First-principles data

Br-terminated Si(001)-(2×1) except at the reaction site, reaction Si2H6(g) → Si2H5* + H* (dissociative adsorption) at the two atoms of one dimer (bare Si and bare Si), lateral cell area of 2.36 nm²
functional: r2SCAN+rVV10
product-state bond length of the newly formed Si–Si bond: 2.36 Å
new H-Si bond length in the product: 1.49 Å